DFT results

Compound & Space group & Functional & Density [g/cm3] & Cohesive energy [eV atom⁻¹] & DOS at the Fermi level [per eV per atom] \\
\hline
Lu3ZrRh4 & Im-3m & GGA-PBE & 11.40 & 6.08 & 0.71 \\